{"formula": "CuPt-ordered AsGa2Sb", "sg": "R3m, #160", "xc": "r²SCAN+rVV10", "theoretical bandgap energy [eV]": 0.00, "expt.": "GaAs0.5Sb0.5 (alloy, F-43m): band gap 0.81 eV"}
{"formula": "CsCd3ScTe5", "sg": "R3m", "xc": "HSE", "theoretical bandgap energy [eV]": 1.84}
{"formula": "pyrite-type MgTe2", "xc": "HSE", "theoretical bandgap energy [eV]": 1.87}
{"formula": "normal spinel Mg2TiO4", "sg": "Fd-3m", "xc": "DD-r²SCANH", "theoretical bandgap energy [eV]": 7.74}